Calculated properties

Within r2SCAN meta-GGA, As substituting for Si at the Σ5 (310)[001] symmetric tilt grain boundary in diamond-cubic Si (substituting for Si 1.0 Å from the boundary plane, charge 0, one solute atom per 0.94 nm²) (remark: not checked against measurements; a carrier is delocalized, so it depends on the cell's size) is found to have a segregation energy from a substitutional site in bulk Si (negative if bound) of -0.04 eV.
Within optB88-vdW//rev-vdW-DF2, Ru(CH2C(CH)CH2)(cymene) adsorbed on Ru(0001) (cymene: p-cymene) (remark: the same calculation in rev-vdW-DF2 missed its lab check) is found to have a formation energy (against Ru(s), CH4(g) and H2(g)) of 10.26 eV.
A complex of a missing silicon atom and boron incorporated on the silicon sublattice in zinc-blende SiGe (F-43m) (an ordered alloy, charge 0, spin 1/2, about Cs symmetry, nucleus: Ge with 4 Si at 2.40 to 2.41 Å, 4.0 Å from the atom with the most spin, mean of 2 alike) was studied in r2SCAN on HSE06 geometries, where its net spin on the atom (in its Voronoi cell) equals 0.034 electrons.
F on O's site in a stack of amorphous ZrO2 between TiN(001) electrodes with 5.2 more O per nm² (1.9 Å from the electrode's outer plane at interface 1, at a site bonded to 1 Ti + 2 Zr, 8.6×10¹³ per cm²) was studied in r2SCAN meta-GGA (remark: one site in one model; only its sign was checked against measurements), where its shift of the electron barrier (positive if the effective work function rises) equals -0.13 eV.
cubic Laves phase LaAl2 (Fd-3m) was studied in r2SCAN meta-GGA (remark: not checked against measurements), where its share of the projected density of states at the Fermi level (Al d orbitals) equals 1 %.
the gas-phase reaction Ti(NMe2)3(OiPr) → TiH(NMe2)3 + Me2CO was studied in ωB97M(2)//PBE0-D3(BJ) (remark: not checked against measurements), where its reaction enthalpy at 298 K equals 213.4 kJ/mol.
Within r2SCAN on r2SCAN+rVV10 geometries, one HF molecule in amorphous SiOCN with 11% H (modelled as Si40O40N18C10H14) (at one cell's bottleneck, centred 2.74 Å from the nearest atom of the undisturbed glass, closest contact H to O 2.33 Å) (remark: not checked against measurements; the glass is a bond-switching model; for the intact gas, which may also react with the glass) is found to have a barrier to permeation (highest point of the easiest path through the glass, relative to the free gas) of -0.19 eV and a barrier to diffusion (highest point of the easiest path through the glass, relative to the lowest site) of 0.33 eV.
CH2CHCHCCH2* → CH2CCHCCH2* + H* on Mo(111) was studied in harmonic transition-state theory on r2SCAN+rVV10//rev-vdW-DF2 (remark: the same calculation in rev-vdW-DF2 missed its lab check on barriers), where its log10 of the forward rate constant in s⁻¹ (200 °C) equals 9.4, its log10 of the forward rate constant in s⁻¹ (300 °C) equals 10.0, its log10 of the forward rate constant in s⁻¹ (400 °C) equals 10.5, its log10 of the backward rate constant in s⁻¹ (300 °C, per site at unit coverages) equals 6.8 and its log10 of the reaction probability per collision from the gas (300 °C) equals 0.0.
the aqueous cleavage of the Si-N bond of Si(OH)F2-NHSiH3 (a cluster model of silicon nitride) by HF with H3O⁺ (3 further explicit waters, etchant at 1 mol/L, its parts already together, associative path) was studied in PBE0-D3(BJ)/SMD//B3LYP-D4 (remark: this method missed its lab check; ωB97M-V's Si-N barriers are far below those from measured etch rates), where its Gibbs energy barrier at 25 °C (largest rise from the reactants or any minimum reached first) equals 53.3 kJ/mol and its log10 of the Eyring rate per bond in s⁻¹ (25 °C, 1 mol/L of preassociated etchant) equals 3.5.
the SiF3CH3* fragmentation step giving CH3* + SiF3* on a NiSi(111) slab with an Ni/Si mixed termination was studied in harmonic transition-state theory on RPBE//rev-vdW-DF2 (remark: the reactant is unbound in this method, so this means little), where its log10 of the forward rate constant in s⁻¹ (200 °C) equals -8.3, its log10 of the forward rate constant in s⁻¹ (300 °C) equals -4.8 and its log10 of the forward rate constant in s⁻¹ (400 °C) equals -2.4.
m-phase Hf0.5Zr0.5O2 (P21/c) with a titanium content of 6.25% of all cations (clamped to the polar phase's (001) plane at +2% biaxial strain, in its own lowest orientation, one quasi-random Hf15Zr15Ti2O64 cell) was studied in r2SCAN meta-GGA (remark: not checked against measurements), where its calculated band gap (counting any defect levels) equals 3.42 eV.
F⁺ fragment ion production via e⁻ + FeF2 → FeF + F⁺ + 2e⁻ in the gas phase was studied in CCSD(T)//ωB97X-D3(BJ) (remark: not checked against measurements; a ground state's spin is unsure), where its thermochemical threshold energy at 0 K equals 23.11 eV.
Within optB88-vdW//rev-vdW-DF2, dissociation of adsorbed CH3C(O)CHCC into CH2C(O)CHCC* and H* on Si-terminated CoSi2(111) (remark: the same calculation in rev-vdW-DF2 missed its lab check; the surface itself rearranges) is found to have an activation barrier from the adsorbed reactant of 1.45 eV.
the reaction Si3H8* + Cl* → SiH3SiH2SiH2* + HCl* on Si-terminated NbSi2(10-12) was studied in rev-vdW-DF2 (remark: a lower path, on which other bonds change too, may exist), where its Si-H distance in the transition state (breaking bond) equals 2.34 Å, its H-Cl distance in the transition state (forming bond) equals 1.60 Å, its magnitude of the transition state's imaginary frequency (rigid slab) equals 870 cm-1, its net Bader charge on the adsorbate in the transition state equals -0.81 e and its zero-point correction to the forward barrier equals -0.06 eV.
Within DLPNO-CCSD(T)/CBS//B3LYP-D4 plus ωB97M-V/SMD solvation, the aqueous cleavage of the Si-Ge bond of SiH(OH)2-GeH3 (a cluster model of SiGe) by HF (3 further explicit waters, etchant at 1 mol/L, associative path) (remark: this method missed its lab check) is found to have a Gibbs energy of the reactant complex relative to the separated reactants (25 °C) of 22.2 kJ/mol, a Gibbs energy of the first transition state relative to the separated reactants (Si-F forms and 2 H transfers, 25 °C) of 65.8 kJ/mol, a Gibbs energy of the first intermediate relative to the separated reactants (adduct, 25 °C) of 57.1 kJ/mol, a Gibbs energy of the second transition state relative to the separated reactants (Si-Ge breaks, 25 °C) of 61.7 kJ/mol, a Gibbs energy of the second intermediate relative to the separated reactants (with the bond broken and a new group on the center, 25 °C) of 35.9 kJ/mol and a Gibbs energy of the product complex relative to the separated reactants (25 °C) of -103.7 kJ/mol.
Hydrogen in an interstitial position in GaAs (charge 0, spin 1/2, about C3v symmetry, nucleus: As with 4 Ga at 2.43 to 2.46 Å, 3.63 Å from the atom with the most spin, mean of 3 alike) was studied in PBEsol on HSE06 geometries (remark: this charge is never the stable one; the isotropic part lacks core polarization; in a test radical the isotropic part was over 25% off the all-electron value), where its isotropic ⁷⁵As hyperfine coupling a equals 57.2 MHz and its axial ⁷⁵As hyperfine coupling b (A∥ = a + 2b) equals -0.66 MHz.
Sn5La3 (Cmcm) (r2SCAN structure, axes b < a < c) was studied in PBEsol + Boltzmann transport with a constant mean free path (remark: the same calculation in r2SCAN missed its lab check), where its ordinary weak-field Hall coefficient at 295 K (negative if electron-like) (field along a) equals -5.84 ×10⁻¹⁰ m³/C, its ordinary weak-field Hall coefficient at 295 K (negative if electron-like) (field along b) equals -9.07 ×10⁻¹⁰ m³/C, its ordinary weak-field Hall coefficient at 295 K (negative if electron-like) (field along c) equals -1.06 ×10⁻¹⁰ m³/C and its ordinary weak-field Hall coefficient at 295 K (negative if electron-like) (averaged over directions) equals -5.32 ×10⁻¹⁰ m³/C.
Within r2SCAN-D4/SMD//B3LYP-D4, the aqueous reaction H3PO4 + Hf(OH)3(OAl(OH)2(H2O)) → P(O)(OH)2(OHf(OH)3) + Al(OH)3(H2O) (undissociated molecules at 1 mol/L in pure water, no explicit solvent) (remark: checked against only a few measurements) is found to have a Gibbs energy of reaction at 25 °C of -8.2 kJ/mol.
Within ωB97M-V//PBE0-D3(BJ), the gas-phase reaction AlH2(NH2) → AlH + NH3 (remark: not checked against measurements) is found to have a reaction enthalpy at 298 K of 209.9 kJ/mol, a Gibbs energy of reaction at 298 K and 1 bar of 172 kJ/mol, a Gibbs energy of reaction at 500 K and 1 bar of 146 kJ/mol and a Gibbs energy of reaction at 700 K and 1 bar of 121 kJ/mol.
Within r2SCAN on r2SCAN+rVV10 geometries, one CO molecule in a-C:H with 36 at.% H (modeled as C96H54) (at one cell's lowest site, centred 2.9 Å from the nearest atom of the undisturbed glass, closest contact C to H 2.68 Å) (remark: not checked against measurements; the glass is a bond-switching model; for the intact gas, which may also react with the glass) is found to have a solution energy (from the free gas, negative if bound) of -0.12 eV.
The reaction O-H* + (O)2ZrCl2* → (O)3ZrCl* + HCl (later ligand exchange; following O-H* + ZrCl4 → O-ZrCl3* + HCl and then O-H* + O-ZrCl3* → (O)2ZrCl2* + HCl; the grafted Zr is bonded to two O and one OH of the surface) on amorphous SiO2 with 4.1 OH per nm² (1.45 nm² cell) was studied in ωB97M-V//r2SCAN+rVV10 with a CCSD(T) cluster correction (remark: r2SCAN+rVV10 missed its lab check on barriers; one patch of a glass that a learned potential made), where its activation barrier equals 0.91 eV, its reverse barrier (from the adsorbed products) equals 0.19 eV and its overall barrier (largest rise from any state to a later one, desorption included) equals 1.22 eV.
Within DFT (PBEsol), Ba-substituted m-phase ZrO2 (P21/c) with a Ba cation fraction of 6.25% and a compensating O-vacancy fraction of 3.12% (clamped to the polar phase's (001) plane at 0% biaxial strain, in its own lowest orientation, one quasi-random Zr30Ba2O62 cell) (remark: not checked against measurements) is found to have a shortest edge of the pseudocubic cell of 5.049 Å, a middle edge of the pseudocubic cell of 5.299 Å and a longest edge of the pseudocubic cell of 5.302 Å.
Within CCSD(T)//ωB97X-D3(BJ), the gas-phase ion-pair formation e⁻ + HfCpF → HfF⁺ + Cp⁻ + e⁻ (remark: not checked against measurements) is found to have a thermochemical threshold energy at 0 K of 9.63 eV.
Interstitial hydrogen at a coherent (112) twin boundary in W (Im-3m) was studied in PBEsol on r2SCAN geometries (remark: not checked against measurements), where its segregation energy (on the lowest site in the fault, negative if bound) equals -0.634 eV.